First-principles data

compound & symmetry & system & method & C_Q(⁶⁹Ga) [MHz] & Voronoi atomic spin population ρ [electrons] \\
\hline
wurtzite gallium(III) nitride & - & Sn replacing Ga neighboring Mn replacing Ga, charge 0, spin 5/2, about C1 symmetry, nucleus: Ga with 4 N at 1.90 to 1.98 Å, 3.23 Å from the atom with the most spin, the lower in isotropic coupling's size of 2 such & PBEsol on HSE06 geometries & 15.1 & 0.012 \\
beta-Ga2O3 & C2/m & Li on Ga's site next to a vacancy of O, charge +2, spin 1, on the Ga site with 4 O at a mean 1.84 Å and the O site with 3 Ga at a mean 1.91 Å, about Cs symmetry, nucleus: Ga with 4 O at 1.82 to 1.86 Å, 3.3 Å from the atom with the most spin & r²SCAN on HSE06 geometries & -19.3 & -0.004 \\